When MnFe2Co9 (P4/mmm) is calculated with PBE, the magnetization M is 1.80 μB per atom.

When YCoGe (yttrium cobalt germanide) (Pnma, orthorhombic) is calculated with PBE, the magnetization M is 0.00 μB per atom.

We ran PBE on Al3FeCo2Ni2 (I4mm) (+1.6% uniaxial strain along [100], other dimensions held) and found that its magnetization M is 0.65 μB per atom.

We ran r²SCAN on Fe6Co5Ni intermetallic (Pmmm, orthorhombic) (+1.6% uniaxial strain along [010]) and found that its magnetization M is 2.33 μB per atom.

We ran LDA on Mn6RuPdN2 (manganese ruthenium palladium nitride) (P4/mmm, tetragonal) (remark: doubtful) and found that its magnetization M is 1.01 μB per atom.

We ran PBE on Sr2TiRuO6 (strontium titanium ruthenium oxide) (I4/m, tetragonal) (+1% biaxial strain in the (001) plane) and found that its magnetization M is 0.20 μB per atom.

When MgCu3O4 (magnesium copper oxide) (P-43m, cubic) (at 16 GPa) is calculated with PBEsol, the magnetization M is 0.00 μB per atom.

We ran PBE+U on K14Fe2O9 (potassium iron oxide) (P1, triclinic) and found that its magnetization M is 0.00 μB per atom.

We ran PBEsol+U on hexagonal perovskite RbNiCl3 and found that its magnetization M is 0.40 μB per atom.

We ran HSE03 on SbInNi2O6 (R3, rhombohedral) (+3% biaxial strain in the (0001) plane) and found that its magnetization M is 0.00 μB per atom.

We ran RPBE on a 2D form of VSTe and found that its magnetization M is 0.39 μB per atom.

When VSnS4 (P3m1) is calculated with WC, the magnetization M is 0.17 μB per atom.

When HgMnS2 (mercury manganese sulfide) (P3m1, trigonal) (on the lattice of HgZnS2) is calculated with WC, the magnetization M is 1.25 μB per atom.

When LuFe6Ge3Si3 (P-6m2) (+0.8% uniaxial strain along [0001]) is calculated with PBEsol, the magnetization M is 0.54 μB per atom.

When Ba2SnRuO6 (Fm-3m) is calculated with PBEsol, the magnetization M is 0.22 μB per atom.

When Al2Mn intermetallic (Fm-3m, cubic) is calculated with r²SCAN, the magnetization M is 1.12 μB per atom.